{"formula": "thermal atomic layer deposition of Ru on Ru(10-11) using RuCp2 and H₂", "case": "doses: 10 Pa for 2 s then 100 Pa for 10 s, with 5 s purges", "xc": "a mean-field microkinetic model on rev-vdW-DF2 (worse than guessing on published processes)", "remark": "this model missed its lab check; the model has no sink for the precursor's carbon, so any that stays limits growth; no growth of Ru, with solid C favoured; that may be false, as this functional puts deposition too far uphill", "net Ru growth per cycle (100 °C) [atoms/nm²]": 0.00, "net Ru growth per cycle (200 °C) [atoms/nm²]": 0.00, "net Ru growth per cycle (300 °C) [atoms/nm²]": 0.00, "net Ru growth per cycle (400 °C) [atoms/nm²]": 0.0070}